Computed values

DFT-HSE06 run on layered MoLiO2 [No. 166], (10-10) surface plane, 5.6 Å film (remark: doubtful) finished: electron work function = 4.38 eV